Calculated properties

formula; system; method; remark; bond order (Wiberg) of the Ge–Te linkage to the departing fragment; IAO charge on the central Ge atom [e]; IAO-derived partial atomic charge on the Te being displaced [e]
first transition state in the aqueous oxidation of the Ge-Te bond of GeH2(OH)-TeGeH3 (a cluster model of GeTe) by H2O2; "3 further explicit waters, etchant at 1 mol/L, multistep oxidation; at this point: Te-O forms, O-O breaks and H transfer"; ωB97M-V/SMD//B3LYP-D4; probably too high, as this functional overestimates saddles with a long O-O bond; 0.96; 0.76; 0.04